Simulation summary

compound	system	method	remark	ε(-1/-2) − E_VBM, a-Si3N4 [eV]
a Si dangling bond (backed by three N) with Sb in place of the Si near the interface of SiO2 on Si3N4	6.8 Å into the amorphous Si3N4 from interface 1	r²SCAN	one site in one model; a metastable level in HSE06; the defect moves or rebonds away from this site; the same calculation in HSE06 missed its lab check	1.95